1. Ti6In2O (Fm-3m): PBEsol+DMFT maximum PM-phase persistent d-shell moment 0.182 μ_B, instantaneous d-shell moment (maximum over sites) 1.665 μ_B
2. TaCo (Cmcm): PBEsol+DMFT maximum PM-phase persistent d-shell moment 0.096 μ_B, instantaneous d-shell moment (maximum over sites) 1.436 μ_B, mass enhancement m*/m 1.180